formula & symmetry & case & method & remark & direction-averaged optical dielectric constant & isotropically averaged refractive index n(λ → ∞) \\
\hline
IrCsTe2 & R-3m, No. 166 & +2.25% uniaxial strain parallel to [0001] & r²SCAN+D3(BJ)-ATM & doubtful & 10.71 & 3.273 \\
CsRbLi2I4 & Imm2 & +2% biaxial strain in the (100) plane, other dimensions held & PBEsol & - & 3.131 & 1.769 \\